Within r2SCAN+rVV10, one Xe atom in organosilicate glass (SiCOH) with two methyl groups to three Si (modelled as Si27C18O45H54) (at one cell's bottleneck, centred 1.8 Å from the nearest atom of the undisturbed glass, closest contact Xe to H 2.89 Å) (remark: the glass is a bond-switching model; the top is approximate, as no saddle converged) is found to have a site-to-site jump distance across the barrier of 6.2 angstrom, a Δr_max of the glass atoms (initial to final state of the jump) of 2.0 angstrom, a saddle-point energy of that single hop relative to its higher-energy endpoint (lower-precision settings) of 0.46 eV and a ΔE‡ for that one hop from the deeper to the shallower site (coarser settings) of 0.68 eV.
One NH3 molecule in amorphous SiO2 of ordinary density, built by bond switching (at one cell's bottleneck, in a ring of 7 Si and 7 O atoms, centred 2.33 Å from the nearest atom of the undisturbed glass, closest contact H to O 1.99 Å) was studied in r2SCAN+rVV10 (remark: the glass is a bond-switching model), where its site-to-site jump distance across the barrier equals 3.9 angstrom, its Δr_max of the glass atoms (initial to final state of the jump) equals 0.6 angstrom, its saddle-point energy of that single hop relative to its higher-energy endpoint (lower-precision settings) equals 0.78 eV and its ΔE‡ for that one hop from the deeper to the shallower site (coarser settings) equals 1.16 eV.